DFT results

r2SCAN+rVV10 predicts that the reaction WF6 → WF5* + F* (opening one of the surface's Si-O bonds) on methylated amorphous SiO2 with 2.8 Si-CH3/nm² and 1.4 OH/nm² (model of SiOCH) (surface cell area 1.45 nm²) (remark: one patch of a glass that a learned potential made; the slab may have a lower form) has a W-O distance at the transition state (a bond that the reaction forms) of 1.87 Å, a F-Si distance at the transition state (a bond that the reaction forms) of 1.61 Å, a W-F distance at the transition state (a bond that the reaction breaks) of 2.57 Å, a O-Si distance at the transition state (a bond that the reaction breaks) of 2.50 Å and a lower bound on the transition state's imaginary frequency of 43 cm-1.